Calculated properties

Within DD-r2SCAN, a carbon–nitrogen defect pair (CGe–NGe) in diamond-cubic Ge in #227 (μ_tot(q = -1) = 0 μB, μ_tot(q = -2) = 1 μB, q = -1 in a metastable atomic configuration) (remark: it has rearranged away from the named sites; one charge is never the lowest (negative U); depends on the cell's size; such values missed their lab check) is found to have a spectral width of the emission at T = 0 K (e⁻ capture, initial q = -1) of 0.07 eV and an emission linewidth at 0 K for hole capture by the -2 charge state of 0.04 eV.
Within HISS, an aluminum-on-arsenic antisite defect (AlAs) in zincblende AlAs (spin magnetic moments of 2 and 1 μB in charge states 0 and -1, respectively) (remark: such values missed their lab check) is found to have a spectral width of the emission at T = 0 K (e⁻ capture, initial q = 0) of 0.20 eV and an emission linewidth at 0 K for hole capture by the -1 charge state of 0.21 eV.
Within HSE06, nickel at the cadmium position (NiCd) in sphalerite-type CdTe (spin magnetic moments of 2 and 1 μB in charge states 0 and -1, respectively) (remark: such values missed their lab check) is found to have a spectral width of the emission at T = 0 K (e⁻ capture, initial q = 0) of 0.10 eV and an emission linewidth at 0 K for hole capture by the -1 charge state of 0.11 eV.
Iron at the germanium position (FeGe) in rutile GeO2 in #136 (μ_tot(q = 0) = 4 μB, μ_tot(q = -1) = 5 μB, q = 0 in a metastable atomic configuration) was studied in HSE06 (remark: such values missed their lab check), where its spectral width of the emission at T = 0 K (e⁻ capture, initial q = 0) equals 0.71 eV.
Within HSE06, an yttrium–vacancy defect pair (YAl–VO) in sapphire (Al2O3) (μ_tot(q = +2) = 0 μB, μ_tot(q = +1) = 1 μB, q = +2 in a metastable atomic configuration) (remark: such values missed their lab check) is found to have a spectral width of the emission at T = 0 K (e⁻ capture, initial q = +2) of 0.73 eV and an emission linewidth at 0 K for hole capture by the +1 charge state of 0.73 eV.
Within HISS, Tc on Si's site in alpha-quartz SiO2 in P3221 (net spin 1 μB at charge +2 and 2 μB at charge +1) (remark: such values missed their lab check) is found to have a spectral width of the emission at T = 0 K (e⁻ capture, initial q = +2) of 0.66 eV.
Within HSE06, Ti on Hf's site next to interstitial N in monoclinic HfO2 in P21/c (net spin 1 μB at charge 0 and 0 μB at charge -1) (remark: one charge is never the lowest (negative U); the host also self-traps holes; such values missed their lab check) is found to have an emission linewidth at 0 K for hole capture by the -1 charge state of 0.56 eV.
Tc on Zr's site in monoclinic ZrO2 in P21/c (net spin 1 μB at charge +2 and 2 μB at charge +1) was studied in r²SCAN (remark: such values missed their lab check), where its spectral width of the emission at T = 0 K (e⁻ capture, initial q = +2) equals 0.52 eV.
Ni on Ti's site in tetragonal SrTiO3 in I4/mcm (net spin 0 μB at charge 0 and 1 μB at charge -1) was studied in DD-r2SCAN (remark: one charge is never the lowest (negative U); depends on the cell's size; may include a distortion of the host itself; such values missed their lab check), where its spectral width of the emission at T = 0 K (e⁻ capture, initial q = 0) equals 0.55 eV.
Within r²SCAN, a selenium–chlorine defect pair (Se_Si–Cl_i) in Si-I (spin magnetic moments of 0 and 1 μB in charge states +1 and 0, respectively) (remark: it has rearranged away from the named sites; depends on the cell's size; such values missed their lab check) is found to have an emission linewidth at 0 K for hole capture by the 0 charge state of 0.05 eV.
Within HSE06, Hf on Al's site in wurtzite AlN in P63mc (net spin 1 μB at charge 0 and 2 μB at charge -1) (remark: the spin is unsure; such values missed their lab check) is found to have an emission linewidth at 0 K for hole capture by the -1 charge state of 0.52 eV.
Cl on C's site in C in Fd-3m (net spin 3 μB at charge 0 and 2 μB at charge -1) was studied in DD-r2SCAN (remark: the spin is unsure; such values missed their lab check), where its spectral width of the emission at T = 0 K (e⁻ capture, initial q = 0) equals 0.36 eV and its emission linewidth at 0 K for hole capture by the -1 charge state equals 0.37 eV.
Within HSE06, cobalt at the zinc position (CoZn) in TeZn in #216 (spin magnetic moments of 3 and 2 μB in charge states 0 and -1, respectively) (remark: such values missed their lab check) is found to have a spectral width of the emission at T = 0 K (e⁻ capture, initial q = 0) of 0.11 eV and an emission linewidth at 0 K for hole capture by the -1 charge state of 0.12 eV.
In on Ga's site next to a vacancy of Ga in wurtzite GaN in P63mc (net spin 2 μB at charge +1 and 3 μB at charge 0) was studied in HISS (remark: the same atoms are lower as another defect; may be a broken-symmetry spin state; the spin is unsure; such values missed their lab check), where its emission linewidth at 0 K for hole capture by the 0 charge state equals 0.40 eV.
A defect pair of scandium at the silicon position and vanadium at the silicon position in 4H-CSi (Si(k) and Si(k) sites, total magnetization 1 μ_B (q = +1) and 0 μ_B (q = 0), metastable structure at q = 0) was studied in DD-r2SCAN (remark: such values missed their lab check), where its spectral width of the emission at T = 0 K (e⁻ capture, initial q = +1) equals 0.42 eV.
Within r²SCAN, B on Si's site next to a vacancy of N in β-Si3N4 in P63/m (on the N site with 3 Si neighbours at a mean 1.73 Å, net spin 0 μB at charge 0 and 1 μB at charge -1) (remark: one charge is never the lowest (negative U); such values missed their lab check) is found to have an emission linewidth at 0 K for hole capture by the -1 charge state of 0.54 eV.
Within r²SCAN, an indium-on-phosphorus antisite defect (InP) in zincblende InP (spin magnetic moments of 3 and 2 μB in charge states +1 and 0, respectively) (remark: such values missed their lab check) is found to have a spectral width of the emission at T = 0 K (e⁻ capture, initial q = +1) of 0.15 eV and an emission linewidth at 0 K for hole capture by the 0 charge state of 0.14 eV.
Within HSE06, Co on Ti's site in anatase TiO2 in I41/amd (net spin 3 μB at charge +2 and 2 μB at charge +1, in a metastable form at charge +1) (remark: the same atoms are lower as another defect; the spin is unsure; such values missed their lab check) is found to have a spectral width of the emission at T = 0 K (e⁻ capture, initial q = +2) of 0.52 eV.
A nitrogen–vacancy defect pair (NO–VZn) in wurtzite OZn (μ_tot(q = 0) = 1 μB, μ_tot(q = -1) = 2 μB, q = 0 in a metastable atomic configuration) was studied in r²SCAN (remark: one charge is never the lowest (negative U); may be a broken-symmetry spin state; such values missed their lab check), where its spectral width of the emission at T = 0 K (e⁻ capture, initial q = 0) equals 0.30 eV.
Within HSE06, interstitial H in cubic BAs in F-43m (net spin 1 μB at charge 0 and 0 μB at charge -1, in a metastable form at charge 0) (remark: such values missed their lab check) is found to have a spectral width of the emission at T = 0 K (e⁻ capture, initial q = 0) of 0.29 eV and an emission linewidth at 0 K for hole capture by the -1 charge state of 0.13 eV.
A tin–vacancy defect pair (SnGa–VZn) in GaInO4Zn in #10 (cation-ordered cell, M = 1 μB at charge 0, M = 0 μB at charge -1) was studied in HISS (remark: one charge is never the lowest (negative U); such values missed their lab check), where its spectral width of the emission at T = 0 K (e⁻ capture, initial q = 0) equals 0.54 eV.
Fluorine at the oxygen position (FO) in sinoite (N2OSi2) (μ_tot(q = 0) = 1 μB, μ_tot(q = -1) = 0 μB, q = -1 in a metastable atomic configuration) was studied in HISS (remark: one charge is never the lowest (negative U); such values missed their lab check), where its emission linewidth at 0 K for hole capture by the -1 charge state equals 0.67 eV.
Phosphorus at the oxygen position (PO) in beta-Ga2O3 (O site type: 3 × Ga at mean 1.91 Å, spin polarization 1 μB at q = +2 and 0 μB at q = +1, metastable minimum used for q = +1) was studied in DD-r2SCAN (remark: one charge is never the lowest (negative U); the host also self-traps holes; such values missed their lab check), where its emission linewidth at 0 K for hole capture by the +1 charge state equals 0.52 eV.
Within HISS, silicon at the tin position (SiSn) in tetragonal rutile O2Sn (spin magnetic moments of 1 and 0 μB in charge states +1 and 0, respectively) (remark: such values missed their lab check) is found to have a spectral width of the emission at T = 0 K (e⁻ capture, initial q = +1) of 0.53 eV.
Within HISS, copper at the yttrium position (CuY) in cubic O3Y2 (Y sublattice position coordinated by 6 O atoms, mean separation 2.28 Å, total spin magnetization 2 μB (charge state +2), 1 μB (charge state +1)) (remark: the same atoms are lower as another defect; such values missed their lab check) is found to have a spectral width of the emission at T = 0 K (e⁻ capture, initial q = +2) of 0.55 eV.